DFT results

With MS-PBEl, we obtain for the (001) facet of NiZrGe [Pnma] (14.6 Å thick film) (remark: doubtful: it includes the strain energy of another functional's geometry) a surface energy σ of 2.45 J m-2.
Calculations on a neutral sulfur vacancy (3-fold site) in Cu<sub>5</sub>LaBa<sub>2</sub>S<sub>6</sub> [C2/m] (pure-element reservoirs, 42-atom supercell) with PET-OMat-S (machine-learned potential) yield an E<sub>f</sub> of 2.68 eV.
With vdW-DF2, we obtain for the (110) facet of Zn<sub>5</sub>La<sub>4</sub>Ca [P4/mmm] (7.8 Å thick film) a calculated band gap of 0.00 eV.
With PET-OMat-S (machine-learned potential), we obtain for a freestanding sheet of sodium tin tribromide [Cmc2_1, #36] (1 layer) (remark: doubtful: it includes the strain energy of another functional's geometry) an E<sub>form</sub> of -1.21 eV/atom.
Calculations on the (110) facet of NiHf<sub>2</sub>C [Cmcm] (9.8 Å thick film) with MACE-MPA-0 (machine-learned potential) yield a surface energy σ of 2.26 J m-2.
Calculations on manganese substituting for iron in calcite-type iron borate [R-3c] (substitution level 1/8) with AM05 (remark: doubtful: it includes the strain energy of another functional's geometry) yield a ΔE<sub>sub</sub> of -1.09 eV.
Calculations on a neutral cadmium vacancy in Zn<sub>2</sub>CdMgO<sub>4</sub> [R3m] (32-atom simulation cell) with GGA-PBEsol (remark: doubtful: the moment doesn't fit the electron count, so bands are partly filled on this k-mesh) yield a net spin magnetisation per cell of 1.748 μB and a largest local spin magnetic moment μ<sub>spin</sub> of 0.341 μB.
Calculations on a freestanding sheet of SnZrS<sub>4</sub> [Pmc2<sub>1</sub>] (thickness 1 layer) with DFT-LDA (remark: doubtful: it includes the strain energy of another functional's geometry) yield an E<sub>form</sub> of -0.97 eV/atom.